Q: What does r²SCAN give for hexagonal Ag1 Ca1 F6 Gd1 (P-6, No. 174)?
A: The distance to the next valence band of its spin is 0.00 eV.

Q: What does r2SCAN+rVV10 give for Rb2UGeTe4 (P2/m)?
A: The distance to the next valence band of its spin is 0.35 eV.

Q: What does r2SCAN+U+rVV10 give for monoclinic Cl8 Cu1 Fe2 (C2/m, No. 12)?
A: The distance to the next valence band of its spin is 0.22 eV.

Q: What does r2SCAN+U+rVV10 give for orthorhombic Br4 I2 Tl2 V1 (Immm, No. 71)?
A: The distance to the next valence band of its spin is 0.14 eV.

Q: What does r2SCAN+U give for monoclinic Ba1 F8 Mn2 Zn1 (P2/m, No. 10)?
A: The distance to the next valence band of its spin is 0.42 eV.

Task: estimate the r2SCAN+U+rVV10 result for trigonal Fe2 I8 Na1 Rb1 (P-3, No. 147).
Answer: distance to the next valence band of its spin 0.00 eV

Q: What does r2SCAN+U give for NiPdO3 (C2/c)?
A: The distance to the next valence band of its spin is 0.08 eV.

Q: What does r²SCAN give for monoclinic Cu2 K1 Mg2 O12 V3 (C2/c, No. 15)?
A: The distance to the next valence band of its spin is 0.11 eV.

Q: What does r²SCAN give for rhombohedral Ir1 O6 Sr3 Yb1 (R-3c, No. 167)?
A: The distance to the next valence band of its spin is 0.00 eV.

Q: What does r²SCAN give for monoclinic Ir1 O4 Rb4 (C2/m, No. 12)?
A: The distance to the next valence band of its spin is 0.51 eV.

Task: estimate the r²SCAN result for monoclinic Eu1 Fr2 O7 P2 (C2/c, No. 15).
Answer: distance to the next valence band of its spin 0.00 eV

Task: estimate the r2SCAN+U result for monoclinic Gd1 O4 V2 (C2, No. 5).
Answer: distance to the next valence band of its spin 0.00 eV

Task: estimate the r2SCAN+U result for triclinic Fe1 Mn2 O6 W1 (P1, No. 1).
Answer: distance to the next valence band of its spin 0.54 eV

Task: estimate the r²SCAN result for triclinic Ca1 O4 Ru1 (P-1, No. 2).
Answer: distance to the next valence band of its spin 0.00 eV

Task: estimate the r²SCAN result for bradaczekite (NaCu4(AsO4)3).
Answer: distance to the next valence band of its spin 0.00 eV

Task: estimate the r²SCAN result for monoclinic F8 Pb2 Tc1 (C2/m, No. 12).
Answer: distance to the next valence band of its spin 0.01 eV